Within r²SCAN, RuIn3 (Pnma, orthorhombic) is found to have a V/N of 20.7 Å³/atom.
A (010) slab of Ti3Ru (Immm, orthorhombic) (8.9 Å film) was studied in r²SCAN, where its average nearest-neighbor distance equals 2.565 Å, its distance between the top and bottom atomic planes of the slab equals 6.756 Å and its shortest interatomic distance equals 2.511 Å.